## Pt₃As₂Se₉ (P31m)
r2SCAN+D4 results
ΔEf: -0.33 eV atom⁻¹

## Mg₃Te₂Se₂ (P2₁/c), gap: HSE06, wavelength: 589, thickness: 500
r2SCAN with independent particles and HSE06's gap results
polarization-dependent absorption edge shift: 0.45 eV
linear absorption coefficient at a wavelength of 589 nm: 0.00 per μm
photovoltaic efficiency limit for an absorber thickness of 500 nm: 8.3 %
independent-particle electronic dielectric constant: 5.77